{"formula": "C5H7N3O3", "sg": "P2_1/c", "case": "at 2 GPa", "xc": "rVV10", "remark": "without LO-TO splitting", "highest optical phonon frequency at Γ [cm-1]": 3146}
{"formula": "C15H15N3O2", "sg": "P-1", "case": "at 2 GPa", "xc": "vdW-DF2", "effective mass of electrons [m_0]": 3.01}